Calculated properties

C₃S₂ in Cmce, at p = 0.5 GPa by HSE06+D3 → lattice constant a 6.347 angstrom, b lattice parameter 5.202 angstrom, unit-cell parameter c 13.09 angstrom, theoretical density 1.539 g/cm^3, average nearest-neighbour interatomic distance 1.380 angstrom, minimum first-shell coordination distance d_min of S 1.542 angstrom
CsRbTe₂ in Pmc2₁, biaxial ε_∥ = -1%, (001) plane by HSE06 → lattice constant a 4.941 angstrom, b lattice parameter 6.142 angstrom, unit-cell parameter c 11.53 angstrom, theoretical density 4.495 g/cm^3, average nearest-neighbour interatomic distance 3.272 angstrom, minimum first-shell coordination distance d_min of Rb 3.697 angstrom
AgAlSiSe₄ in I4̄, under uniaxial strain of -1% in the [001] direction by r²SCAN → lattice constant a 5.846 angstrom, unit-cell parameter c 10.12 angstrom, theoretical density 4.595 g/cm^3, average nearest-neighbour interatomic distance 2.360 angstrom, minimum first-shell coordination distance d_min of Si 2.289 angstrom, distance from silicon to the furthest atom in its first coordination sphere 2.289 angstrom
InGa₃P₄ in Pm by HSE06 → lattice constant a 6.473 angstrom, b lattice parameter 3.924 angstrom, unit-cell parameter c 6.822 angstrom, theoretical density 4.292 g/cm^3, average nearest-neighbour interatomic distance 2.384 angstrom, interaxial angle β in the conventional cell 90.01 degrees